Simulation summary

Cs2Ag3I7 in Pm, gap: HSE06, wavelength: 589, thickness: 500; r2SCAN with spin-orbit coupling, by independent particles and with the shift to HSE06's gap, at long wavelengths; n(0) (IPA, with SOC) 2.33; Δn(ω→0) (IPA+SOC) 0.979
Cs2BiReO6 in R3m, gap: HSE06, wavelength: 589, thickness: 500; PBE with spin-orbit coupling, by independent particles and with the shift to HSE06's gap, at long wavelengths; n(0) (IPA, with SOC) 1.93; Δn(ω→0) (IPA+SOC) 0.019
Ge2As2Se5 in P-3m1, gap: HSE06, wavelength: 589, thickness: 500; r2SCAN with spin-orbit coupling, by independent particles and with the shift to HSE06's gap, at long wavelengths; n(0) (IPA, with SOC) 6.21; Δn(ω→0) (IPA+SOC) 0.538
NaCuS in P63/mmc, gap: HSE06, wavelength: 589, thickness: 500; r2SCAN with spin-orbit coupling, by independent particles and with the shift to HSE06's gap, at long wavelengths; n(0) (IPA, with SOC) 2.39; Δn(ω→0) (IPA+SOC) 0.446
InGa2Se3 in Cm, gap: HSE06, wavelength: 589, thickness: 500; r2SCAN with spin-orbit coupling, by independent particles and with the shift to HSE06's gap, at long wavelengths; n(0) (IPA, with SOC) 2.71; Δn(ω→0) (IPA+SOC) 0.005
AgTe in Pnma, gap: HSE06, wavelength: 589, thickness: 30; r2SCAN with spin-orbit coupling, by independent particles and with the shift to HSE06's gap, at long wavelengths; n(0) (IPA, with SOC) 4.31; Δn(ω→0) (IPA+SOC) 1.340
CsLuSn2O6 in Cmcm, gap: HSE06, wavelength: 589, thickness: 500; r2SCAN with spin-orbit coupling, by independent particles and with the shift to HSE06's gap, at long wavelengths; n(0) (IPA, with SOC) 1.71; Δn(ω→0) (IPA+SOC) 0.099